{"compound": "Ti₂Co", "space_group": "I4/mcm, #140", "system": "cell parameters taken from Zr₂Co", "method": "PBEsol", "frequency of the lowest Γ-point optical mode (negative values denote imaginary frequencies) [cm⁻¹]": -65.23}
{"compound": "W2Mo2Si7Ge", "space_group": "I4mm", "system": "at 3 GPa", "method": "HSE06", "calculated bandgap energy [eV]": 0.0}